Simulation summary

When Cr1 Cu1 Se2 [P-3m1] is calculated with r2SCAN+rVV10, the net magnetic moment is 0.8 μB per atom.